r²SCAN+rVV10 run on H1 I2 Tm1 (space group R3m) (remark: 4f levels left out) finished: calculated minimum direct band gap = 3.60 eV, calculated E_gap with SO coupling = 3.06 eV, calculated SOC-corrected minimum direct gap = 3.41 eV
r2SCAN meta-GGA run on B2 Mg3 O8 Pd1 (space group C2/m) finished: electron effective mass along b = 5.2 m_e, electron effective mass at 13° from the c axis = 34 m_e
r2SCAN meta-GGA run on Sr2Rh4ZnSn3 (space group P-4m2) finished: average Bader volume of Sr = 18.6 Å³, average Bader volume of Rh = 23.6 Å³, average Bader volume of Zn = 16.1 Å³, average Bader volume of Sn = 22.1 Å³
r2SCAN meta-GGA run on Ca6 Pt1 Zn5 (space group Cmmm) finished: ρ × λ (worst axis) = 14.6 ×10⁻¹⁶ Ω m²